According to r2SCAN, an O atom (bonded to 3 Ga; 3.06 Å from the defect) at interstitial H (charge -1; as a hydroxyl; nearest metals Ga at 2.4 Å, Ga at 2.4 Å, Ga at 2.5 Å, In at 2.6 Å and Ga at 2.8 Å) in amorphous In-Ga-Zn oxide (In:Ga:Zn = 1:4:1) (remark: not checked against measurements; a learned potential made the glass; metals trap two of the electrons, and in HSE06 such forms are almost never as stable as charge +1; includes a lasting rearrangement of the glass; without the cell's charged background, about 0.2 eV higher per unit of positive charge; with the core hole its sign may differ) has an initial-state chemical shift of the O 1s binding energy from its mean in the defect-free film of 0.27 eV and an initial-state O 1s core-level shift (CLS) from the same atom's binding energy in the pristine structure of 0.66 eV.
According to r2SCAN, an O atom (bonded to 2 Ga and 2 Zn; 2.74 Å from the defect) at an O vacancy holding one H (charge -1; as H on metal; the missing O was bonded to 3 Ga; nearest metals Ga at 1.5 Å, Ga at 1.7 Å, Ga at 2.1 Å, Zn at 3.6 Å and Ga at 3.6 Å) in amorphous gallium zinc oxide with an atomic Ga:Zn ratio of 2:1 (remark: not checked against measurements; a learned potential made the glass; metals trap two of the electrons; without the cell's charged background, about 0.2 eV higher per unit of positive charge; with the core hole its sign may differ) has an initial-state chemical shift of the O 1s binding energy from its mean in the defect-free film of -0.09 eV and an initial-state O 1s core-level shift (CLS) from the same atom's binding energy in the pristine structure of -0.04 eV.
According to r2SCAN, an O atom (bonded to 3 In and 1 Zn; 3.55 Å from the defect) at an O vacancy (charge 0; the missing O was bonded to 1 In, 1 Ga and 2 Zn; nearest metals Zn at 1.8 Å, In at 1.9 Å, Zn at 1.9 Å, Ga at 2.5 Å and Zn at 3.4 Å) in amorphous In-Ga-Zn oxide (In:Ga:Zn = 1:1:2) (remark: not checked against measurements; a learned potential made the glass; with the core hole its sign may differ) has an initial-state chemical shift of the O 1s binding energy from its mean in the defect-free film of 0.13 eV and an initial-state O 1s core-level shift (CLS) from the same atom's binding energy in the pristine structure of -0.20 eV.
According to r2SCAN, an O atom (bonded to 2 In and 2 Ga; 3.42 Å from the defect) at interstitial H (charge -1; as a hydroxyl; nearest metals In at 2.4 Å, In at 2.5 Å, In at 2.5 Å, In at 2.9 Å and Ga at 3.2 Å) in amorphous indium gallium oxide with an atomic In:Ga ratio of 2:1 (remark: not checked against measurements; a learned potential made the glass; it may ionize in a larger cell; metals trap two of the electrons, and in HSE06 such forms are almost never as stable as charge +1; includes a lasting rearrangement of the glass; without the cell's charged background, about 0.2 eV higher per unit of positive charge; with the core hole its sign may differ) has an initial-state chemical shift of the O 1s binding energy from its mean in the defect-free film of 0.33 eV and an initial-state O 1s core-level shift (CLS) from the same atom's binding energy in the pristine structure of -0.05 eV.
At the r2SCAN level, an O atom (bonded to 1 Ga and 2 Zn; 3.53 Å from the defect) at an O vacancy holding one H (charge +1; as H on metal; the missing O was bonded to 2 Ga and 1 Zn; nearest metals Ga at 1.9 Å, Ga at 2.0 Å, Zn at 2.6 Å, Zn at 3.0 Å and Zn at 3.4 Å) in amorphous Ga-Zn oxide (Ga:Zn = 1:5) (remark: not checked against measurements; a learned potential made the glass; without the cell's charged background, about 0.2 eV higher per unit of positive charge; with the core hole its sign may differ) shows an initial-state chemical shift of the O 1s binding energy from its mean in the defect-free film of 0.26 eV and an initial-state O 1s core-level shift (CLS) from the same atom's binding energy in the pristine structure of 0.42 eV.
At the r2SCAN level, an O atom (bonded to 1 In, 1 Ga and 2 Zn; 3.78 Å from the defect) at an O vacancy (charge +2; the missing O was bonded to 1 In and 2 Ga; nearest metals Ga at 2.0 Å, In at 2.1 Å, In at 2.8 Å, Ga at 3.0 Å and Ga at 3.1 Å) in InGaZnO<sub>4</sub> quenched into the amorphous state at 270 K ps⁻¹ (remark: not checked against measurements; a learned potential made the glass; without the cell's charged background, about 0.2 eV higher per unit of positive charge; with the core hole its sign may differ) shows an initial-state chemical shift of the O 1s binding energy from its mean in the defect-free film of 0.57 eV and an initial-state O 1s core-level shift (CLS) from the same atom's binding energy in the pristine structure of 0.04 eV.
At the r2SCAN level, an O atom (bonded to 3 Ga; 3.18 Å from the defect) at an O vacancy (charge +2; the missing O was bonded to 3 Ga; nearest metals Ga at 1.6 Å, Ga at 2.1 Å, Ga at 2.2 Å, Ga at 3.1 Å and Ga at 3.3 Å) in amorphous Ga<sub>2</sub>O<sub>3</sub> (remark: not checked against measurements; a learned potential made the glass; includes a lasting rearrangement of the glass; without the cell's charged background, about 0.2 eV higher per unit of positive charge; with the core hole its sign may differ) shows an initial-state chemical shift of the O 1s binding energy from its mean in the defect-free film of -0.65 eV and an initial-state O 1s core-level shift (CLS) from the same atom's binding energy in the pristine structure of 0.32 eV.
According to r2SCAN, an O atom (bonded to 4 In; 3.61 Å from the defect) at an O vacancy holding one H (charge +1; as H on metal; the missing O was bonded to 3 In and 1 Zn; nearest metals In at 2.3 Å, In at 2.4 Å, In at 2.4 Å, Zn at 2.7 Å and In at 2.9 Å) in amorphous In-Zn oxide (In:Zn = 2:1) (remark: not checked against measurements; a learned potential made the glass; the structure isn't a minimum in HSE06; includes a lasting rearrangement of the glass; without the cell's charged background, about 0.2 eV higher per unit of positive charge; with the core hole its sign may differ) has an initial-state chemical shift of the O 1s binding energy from its mean in the defect-free film of -0.03 eV and an initial-state O 1s core-level shift (CLS) from the same atom's binding energy in the pristine structure of 0.14 eV.
At the r2SCAN level, an O atom (bonded to 2 In and 1 Ga; 3.23 Å from the defect) at an O vacancy (charge 0; the missing O was bonded to 2 In and 1 Ga; nearest metals In at 1.8 Å, Ga at 1.8 Å, In at 2.5 Å, Ga at 3.6 Å and Ga at 3.6 Å) in amorphous indium gallium oxide with an atomic In:Ga ratio of 1:2 (remark: not checked against measurements; a learned potential made the glass; with the core hole its sign may differ) shows an initial-state chemical shift of the O 1s binding energy from its mean in the defect-free film of 0.21 eV and an initial-state O 1s core-level shift (CLS) from the same atom's binding energy in the pristine structure of 0.14 eV.
At the r2SCAN level, an O atom (bonded to 4 Zn; 2.47 Å from the defect) at interstitial H (charge -1; as H on metal; nearest metals Zn at 1.7 Å, Zn at 1.7 Å, Zn at 1.7 Å, Zn at 3.3 Å and Zn at 3.4 Å) in amorphous indium zinc oxide with an atomic In:Zn ratio of 1:5 (remark: not checked against measurements; a learned potential made the glass; usually not the lowest form at this charge; without the cell's charged background, about 0.2 eV higher per unit of positive charge; with the core hole its sign may differ) shows an initial-state chemical shift of the O 1s binding energy from its mean in the defect-free film of -0.65 eV and an initial-state O 1s core-level shift (CLS) from the same atom's binding energy in the pristine structure of -0.65 eV.
According to r2SCAN, an O atom (bonded to 1 Ga and 3 Zn; 3.75 Å from the defect) at interstitial H (charge -1; as a hydroxyl; nearest metals Zn at 2.5 Å, Zn at 2.6 Å, Ga at 2.7 Å, Zn at 2.7 Å and Ga at 2.7 Å) in amorphous gallium zinc oxide with an atomic Ga:Zn ratio of 1:2 (remark: not checked against measurements; a learned potential made the glass; metals trap two of the electrons, and in HSE06 such forms are almost never as stable as charge +1; includes a lasting rearrangement of the glass; without the cell's charged background, about 0.2 eV higher per unit of positive charge; with the core hole its sign may differ) has an initial-state chemical shift of the O 1s binding energy from its mean in the defect-free film of 0.14 eV and an initial-state O 1s core-level shift (CLS) from the same atom's binding energy in the pristine structure of -0.16 eV.
At the r2SCAN level, an O atom (bonded to 1 In and 2 Ga; 3.02 Å from the defect) at interstitial H (charge -1; as H on metal; nearest metals Ga at 1.5 Å, Ga at 2.7 Å, Ga at 2.8 Å, Ga at 2.9 Å and Ga at 3.1 Å) in amorphous In-Ga oxide (In:Ga = 1:5) (remark: not checked against measurements; a learned potential made the glass; usually not the lowest form at this charge; without the cell's charged background, about 0.2 eV higher per unit of positive charge; with the core hole its sign may differ) shows an initial-state chemical shift of the O 1s binding energy from its mean in the defect-free film of -0.01 eV and an initial-state O 1s core-level shift (CLS) from the same atom's binding energy in the pristine structure of 0.00 eV.
According to r2SCAN, an O atom (bonded to 3 Ga; 2.82 Å from the defect) at interstitial H (charge -1; as a hydroxyl; nearest metals Ga at 2.3 Å, Zn at 2.4 Å, Zn at 2.6 Å, Zn at 2.7 Å and Zn at 2.9 Å) in amorphous gallium zinc oxide with an atomic Ga:Zn ratio of 1:1 (remark: not checked against measurements; a learned potential made the glass; metals trap two of the electrons; without the cell's charged background, about 0.2 eV higher per unit of positive charge; with the core hole its sign may differ) has an initial-state chemical shift of the O 1s binding energy from its mean in the defect-free film of 0.54 eV and an initial-state O 1s core-level shift (CLS) from the same atom's binding energy in the pristine structure of 0.06 eV.
At the r2SCAN level, an O atom (bonded to 3 In; 3.72 Å from the defect) at an O vacancy (charge 0; the missing O was bonded to 3 In; nearest metals In at 1.8 Å, In at 1.9 Å, In at 2.4 Å, Zn at 3.0 Å and In at 3.8 Å) in amorphous indium zinc oxide with an atomic In:Zn ratio of 5:1 (remark: not checked against measurements; a learned potential made the glass; with the core hole its sign may differ) shows an initial-state chemical shift of the O 1s binding energy from its mean in the defect-free film of -0.03 eV and an initial-state O 1s core-level shift (CLS) from the same atom's binding energy in the pristine structure of -0.21 eV.
According to r2SCAN, an O atom (bonded to 3 In; 2.93 Å from the defect) at an O vacancy holding two H (charge +2; as one H on metal and a hydroxyl; the missing O was bonded to 3 In and 1 Ga; nearest metals In at 2.1 Å, Ga at 2.2 Å, In at 2.2 Å, In at 2.5 Å and In at 3.4 Å) in amorphous indium gallium oxide with an atomic In:Ga ratio of 3:1 (remark: not checked against measurements; a learned potential made the glass; without the cell's charged background, about 0.2 eV higher per unit of positive charge; with the core hole its sign may differ) has an initial-state chemical shift of the O 1s binding energy from its mean in the defect-free film of 0.24 eV and an initial-state O 1s core-level shift (CLS) from the same atom's binding energy in the pristine structure of 0.11 eV.
According to r2SCAN, an O atom (bonded to 1 Ga and 3 Zn; 2.60 Å from the defect) at an O vacancy with one H 2.9 Å away (charge -1; as H on metal; the missing O was bonded to 1 In, 1 Ga and 2 Zn; the metals nearest to the vacant site are Ga at 1.7 Å, In at 1.9 Å, Zn at 2.2 Å, Zn at 2.3 Å and In at 3.6 Å) in amorphous oxide with a metal composition of In:Ga:Zn = 3:2:1 (remark: not checked against measurements; a learned potential made the glass; it may ionize in a larger cell; metals trap two of the electrons, and in HSE06 such forms are almost never as stable as charge +1; without the cell's charged background, about 0.2 eV higher per unit of positive charge; with the core hole its sign may differ) has an initial-state chemical shift of the O 1s binding energy from its mean in the defect-free film of 0.33 eV and an initial-state O 1s core-level shift (CLS) from the same atom's binding energy in the pristine structure of 0.34 eV.
At the r2SCAN level, an O atom (bonded to 1 In and 2 Ga; 2.33 Å from the defect) at an O vacancy (charge +2; the missing O was bonded to 4 In; nearest metals In at 2.2 Å, In at 2.4 Å, In at 2.6 Å, Ga at 2.7 Å and In at 2.8 Å) in amorphous In-Ga-Zn oxide (In:Ga:Zn = 2:3:1) (remark: not checked against measurements; a learned potential made the glass; without the cell's charged background, about 0.2 eV higher per unit of positive charge; with the core hole its sign may differ) shows an initial-state chemical shift of the O 1s binding energy from its mean in the defect-free film of 0.23 eV and an initial-state O 1s core-level shift (CLS) from the same atom's binding energy in the pristine structure of 0.57 eV.
At the r2SCAN level, an O atom (bonded to 4 Zn; 3.10 Å from the defect) at interstitial H (charge +1; as a hydroxyl; nearest metals Zn at 2.4 Å, Zn at 2.5 Å, Zn at 2.6 Å, Zn at 2.7 Å and In at 2.7 Å) in amorphous indium zinc oxide with an atomic In:Zn ratio of 1:2 (remark: not checked against measurements; a learned potential made the glass; without the cell's charged background, about 0.2 eV higher per unit of positive charge; with the core hole its sign may differ) shows an initial-state chemical shift of the O 1s binding energy from its mean in the defect-free film of 0.20 eV and an initial-state O 1s core-level shift (CLS) from the same atom's binding energy in the pristine structure of 0.13 eV.
At the r2SCAN level, an O atom (bonded to 3 In and 1 Ga; 3.52 Å from the defect) at an O vacancy holding one H (charge -1; as H on metal; the missing O was bonded to 2 In and 2 Ga; nearest metals Ga at 1.9 Å, In at 2.1 Å, In at 2.2 Å, Ga at 2.3 Å and Ga at 3.6 Å) in amorphous indium gallium oxide with an atomic In:Ga ratio of 1:1 (remark: not checked against measurements; a learned potential made the glass; metals trap two of the electrons, and in HSE06 such forms are almost never as stable as charge +1; without the cell's charged background, about 0.2 eV higher per unit of positive charge; with the core hole its sign may differ) shows an initial-state chemical shift of the O 1s binding energy from its mean in the defect-free film of 0.48 eV and an initial-state O 1s core-level shift (CLS) from the same atom's binding energy in the pristine structure of 0.07 eV.